At the DFT-HSE06 level, Cu2SnTe3 [Imm2] (at 3 GPa) shows a mean atomic volume of 27.5 Å³/atom.
At the DFT-PBEsol level, CaZn2O3 [P63mc] (remark: doubtful) shows an ε(0) of 9.8.
According to MACE-MPA-0 (machine-learned potential), tetragonal TiPt₅P (titanium platinum phosphide) [P4/mmm] has an elastic stiffness coefficient c44 of 50.10 GPa, a Poisson's ratio (Voigt–Reuss–Hill average) of 0.360, a polycrystalline longitudinal sound velocity of 4.219 km s⁻¹, a S-wave velocity of the polycrystalline material of 1.971 km s⁻¹ and a Debye temperature derived from elastic moduli of 265.4 K.
According to DFT-PBEsol, hexagonal YNiSb (yttrium nickel antimonide) [P6₃/mmc] has a lowest optical phonon frequency at Γ (imaginary shown as negative) of -81.04 cm-1.
At the r2SCAN+D3(BJ) level, monoclinic BiSbTe₃ [P2/m] shows an electron effective mass of 0.12 m_0.
At the DFT (LDA) level, monoclinic CdY₄Se₇ (cadmium yttrium selenide) [Cm] (in the MgY₄Se₇ lattice) shows a computed VBM–CBM gap of 0.57 eV.
According to DFT-r2SCAN, trigonal TaMoSe₂Te₂ [P3m1] (biaxial ε_∥ = +0.8%, (0001) plane) has a N(E) within ~0.2 eV of E_F of 0.476 states/eV per atom.
According to PBEsol+D3, trigonal SrMg₂AsSb [P3m1] has a mean atomic volume of 26.4 Å³/atom.
At the DFT-PBEsol level, rhombohedral GaAlNP [R3m] (at a pressure of 6 GPa) (remark: without LO-TO splitting) shows a top zone-centre optical mode of 698 cm-1.
At the DFT-r2SCAN level, trigonal Al₆P₄AsSb [P3m1] shows an electron effective mass of 0.37 m_0.
According to PET-OMat-S (machine-learned potential), rhombohedral InAlPAs [R3m] (biaxial ε_∥ = +3%, (0001) plane) has a strain energy of 18.63 meV/atom and an average in-plane normal stress (+ tensile, − compressive) of 3.770 GPa.
At the DFT-r2SCAN level, orthorhombic Mg₂ZnO₃ (magnesium zinc oxide) [Immm] shows a computed smallest direct gap of 4.376 eV.